Simulation summary

r2SCAN run on amorphous oxide with a metal composition of In:Ga:Zn = 2:2:1, O atom (bonded to 1 In, 1 Ga and 1 Zn; 3.88 Å from the defect) at interstitial H (charge +1; as a hydroxyl; nearest metals Ga at 2.4 Å, Zn at 2.6 Å, In at 2.7 Å, Ga at 2.8 Å and In at 2.9 Å) (remark: not checked against measurements; a learned potential made the glass; without the cell's charged background, about 0.2 eV higher per unit of positive charge; with the core hole its sign may differ) finished: O 1s binding energy shift in the initial-state approximation, relative to the O mean in the pristine film = -0.29 eV, O 1s BE shift (initial state only, same atom, defective minus pristine) = -0.01 eV